Simulation summary

C₆H₁₆Br₄Cu₂N₂ [P2₁/c, No. 14] was studied in r2SCAN + SOC, where its r2SCAN gap with SOC equals 2.62 eV.

Within DFT (r2SCAN), Ag₃O₄ [P2₁/c, No. 14] is found to have a partial DOS of Ag 4d states at E_F per eV and Ag atom of 0.34 and a partial DOS of O 2p states at E_F per eV and O atom of 0.37.

Within DFT (r2SCAN), AlO₆Ru₂ [P321, No. 150] is found to have an average Bader charge of Al of 2.59 e, an average Bader charge of Ru of 2.03 e and an average Bader charge of O of -1.11 e.

Bi₂MgO₄ [C2/m, No. 12] was studied in DFT (r2SCAN), where its hydrostatic pressure coefficient of the energy gap equals -22.5 meV/GPa, its calculated slope of E_g versus the natural logarithm of volume equals 1.27 eV and its hydrostatic bulk modulus equals 56.5 GPa.

Within DFT (r2SCAN), Ni₂PdS₄ [Fd3̄m, No. 227] is found to have a bare Drude plasma energy of 3.02 eV, an energy of the lowest plasmon mode of 4.75 eV, a width Δ(ħω) of the transparency band above the plasmon of 0.00 eV, a Q_LSP (−ε′/ε″) at 633 nm of 0.31, a solar energy absorption of an opaque layer of 43 % and a visible light transmission (VLT) through a 10 nm film of 31 %.

Within r2SCAN+rVV10, AlTe₄V₂ [Fd3̄m, No. 227] is found to have an elastic stiffness C11 of 91.4 GPa, an elastic stiffness C12 of 48.1 GPa and an elastic stiffness C44 of 28.5 GPa.

FeHfV [Imma, No. 74] was studied in DFT (r2SCAN), where its Im ε_inter at ħω = 0.5 eV equals 30, its Im ε_inter at ħω = 0.75 eV equals 37, its Im ε_inter at ħω = 1 eV equals 36, its Im ε_inter at ħω = 1.25 eV equals 35, its Im ε_inter at ħω = 1.5 eV equals 35 and its Im ε_inter at ħω = 2 eV equals 32.

KHC₅O₄S₂ [P2₁/c, No. 14] was studied in r2SCAN + SOC, where its valence-band spin splitting equals 0.00 meV, its k-linear spin-splitting coefficient of the valence band equals 0.00 eV Å, its CB spin splitting equals 0.00 meV and its spin-splitting parameter α of the conduction band equals 0.00 eV Å.

CdH₄KLi [P6₃, No. 173] was studied in r2SCAN shifted to the HSE06 gap, where its static refractive index n(0) equals 1.72, its clamped-ion dielectric permittivity ε(∞) equals 2.95, its real refractive index (589 nm) equals 1.76, its birefringence Δn at long wavelengths equals 0.007, its refractive-index anisotropy at 589 nm equals 0.008 and its V_d equals 22.

In experiments on FO2Ta (Pm-3m), the optical gap is 4.1 eV (powder, diffuse reflectance). Within DFT (r2SCAN), FO₂Ta [Cc, No. 9] is found to have a r2SCAN band gap without spin-orbit coupling of 3.25 eV.

Within DFT (r2SCAN), Hf₆NiSb₂ [P6̄2m, No. 189] is found to have a mean atomic volume of 20.5 Å^3/atom.

Within r2SCAN+rVV10 shifted to the HSE06 gap, Br₆CsLi₂Tl [P1, No. 1] is found to have a static refractive index n(0) of 1.94, a clamped-ion dielectric permittivity ε(∞) of 3.76, a real refractive index (589 nm) of 2.08, a birefringence Δn at long wavelengths of 0.046, a refractive-index anisotropy at 589 nm of 0.087 and a photon energy hν at the 1 per micron onset of direct absorption of 2.51 eV.

Within DFT (r2SCAN), Ca3Pt2In3 [P-62m] is found to have an average Bader volume of Ca of 13.8 Å^3, an average Bader volume of Pt of 31.0 Å^3 and an average Bader volume of In of 30.5 Å^3.

F₇K₃U [I4₁/a, No. 88] was studied in r2SCAN+U, where its energy separation between the spin-up and spin-down valence band maxima equals 3.36 eV and its opposite-spin conduction band edge above the CBM equals 0.87 eV.

Tin-119 Mössbauer spectra of AlHf₅Sn₂ [I4/mcm, No. 140] was studied in DFT (r2SCAN), where its isomer shift at Sn nuclei (CaSnO₃ or SnO₂ standard) equals 1.59 mm/s, its electric quadrupole splitting at the tin nucleus equals -1.15 mm/s, its main component V_zz of the EFG tensor at Sn equals 12.2 ×10²¹ V/m² and its EFG asymmetry (Sn) equals 0.92.

CaAgGa6 [P4/mmm] was studied in DFT (r2SCAN), where its hyperbolic window width equals 0.00 eV and its average interband contribution to Im(ε) in the 800–2500 nm range equals 36.